Computed values

We ran LDA on neutral V_Cu in Mg2NiCu3 (space group R-3m) (24-atom supercell, elemental reference states) (remark: doubtful: it includes the strain energy of another functional's geometry) and found that its E_f is 1.45 eV.

We ran r2SCAN on a neutral Ta-on-Cu antisite in Rb2CuTaS4 (space group Fddd) (32-atom cell, from the pure elements) and found that its E_f is 0.90 eV.

We ran AM05 on neutral Si_C (next to 1 C) in SiC (space group Amm2) (48-atom simulation cell, C-rich chemical potentials) (remark: doubtful: it includes the strain energy of another functional's geometry) and found that its E_f is 0.56 eV.

We ran HSE06 on a neutral Cu interstitial in LiSbS2 (space group R-3) (48-atom cell, from the pure elements) (remark: doubtful: it includes the strain energy of another functional's geometry) and found that its E_f is 0.51 eV.

When a neutral vanadium-on-Ti antisite (12-fold site) in TiVCSi (space group Pmm2) (32-atom supercell, elemental reference states) is calculated with PBEsol, the E_f is 0.39 eV.

We ran SCAN on a neutral O interstitial in NbSn5 (space group Pmma) (24-atom cell, Sn-rich) (remark: doubtful: it includes the strain energy of another functional's geometry) and found that its E_f is -2.00 eV.

We ran HSE06 on a neutral O interstitial in BaNbAs (space group P4/nmm) (24-atom cell, from the pure elements) (remark: doubtful: it includes the strain energy of another functional's geometry) and found that its E_f is -3.53 eV.

When a neutral Cu vacancy in CuHg2InSe4 (space group Cm) (32-atom cell, from the pure elements) is calculated with PBEsol, the E_f is 0.59 eV.

When neutral V_Ba in Ba4GeP (space group P4/mmm) (24-atom supercell, elemental reference states) is calculated with HSE06 (remark: doubtful: it includes the strain energy of another functional's geometry), the E_f is 0.96 eV.

When neutral Ti_Al (site 4 of 6) in TiNbW2Al12 (space group Pmmm) (32-atom supercell, elemental reference states) is calculated with r2SCAN, the E_f is 0.50 eV.

When neutral V_Ga (site 1 of 4) in Ga3As2Sb (space group R3) (24-atom supercell, elemental reference states) is calculated with AM05 (remark: doubtful: it includes the strain energy of another functional's geometry), the E_f is 2.12 eV.

When neutral O_i in CaRhNiSi2 (space group I-4m2) (25-atom supercell, elemental reference states) is calculated with PBEsol, the E_f is -1.92 eV.

When a neutral Au interstitial in ZrAu3 (space group Pmmn) (32-atom cell, Zr-rich) is calculated with HSE06 (remark: doubtful: it includes the strain energy of another functional's geometry), the E_f is 4.62 eV.

We ran PBEsol on a neutral Zn-on-Cd antisite (site 1 of 3) in MgCd3ZnTe5 (space group Cm) (30-atom cell, from the pure elements) (remark: doubtful) and found that its E_f is -0.02 eV.

When neutral Ni_Pt in CaNiPt3O8 (space group R-3m) (26-atom supercell, elemental reference states) is calculated with BEEF-vdW (remark: doubtful: it includes the strain energy of another functional's geometry), the E_f is -0.85 eV.

When neutral V_O (site 3 of 6) in CsP2H3O6 (space group P-1) (24-atom supercell, elemental reference states) is calculated with WC (remark: doubtful: it includes the strain energy of another functional's geometry), the E_f is 4.12 eV.

When a neutral Ca interstitial in Ca4MgAg (space group P4/mmm) (24-atom cell, from the pure elements) is calculated with HSE06 (remark: doubtful: it includes the strain energy of another functional's geometry), the E_f is 2.28 eV.

When neutral V_Cd (site 3 of 3) in Cd3Ga2GeO8 (space group Cm) (28-atom supercell, elemental reference states) is calculated with HSE06 (remark: doubtful: it includes the strain energy of another functional's geometry), the E_f is 5.70 eV.

We ran PBEsol on a neutral Ru vacancy in LaRuIrP2 (space group P4/nmm) (30-atom cell, from the pure elements) and found that its E_f is 2.00 eV.

We ran PET-MAD-S 1.6 (machine-learned potential) on neutral Se_S (site 2 of 3) in a sheet of NbWS3Se (36-atom supercell, elemental reference states) and found that its E_f is 0.41 eV.

When a neutral N vacancy (next to 3 Ga and 3 In) in In3GaN4 (space group R-3m) (32-atom cell, from the pure elements) is calculated with MACE-MPA-0 (machine-learned potential), the E_f is 1.11 eV.

When neutral V_F in K2IrF6 (space group P-3m1) (27-atom supercell, elemental reference states) is calculated with r2SCAN, the E_f is 4.14 eV.

When neutral V_Te (8-fold site) in Sc7As2Te2 (space group Imm2) (33-atom supercell, elemental reference states) is calculated with LDA (remark: doubtful: it includes the strain energy of another functional's geometry), the E_f is 4.28 eV.

When neutral V_Al in Ti2RuAl3 (space group P63/mmc) (36-atom supercell, elemental reference states) is calculated with optPBE-vdW (remark: doubtful: it includes the strain energy of another functional's geometry), the E_f is 1.97 eV.